DFT results

| formula | symmetry | functional | remark | enthalpy of mixing ΔH_mix from the P21/m end members Cs₆InAs₃ and K₆InAs₃ [meV per atom] |
|---|---|---|---|---|
| ordered Cs₃.₅K₂.₅InAs₃ | Pm, #6 | r2SCAN+D3(BJ)-ATM | doubtful: it includes the strain energy of another functional's geometry | 32.49 |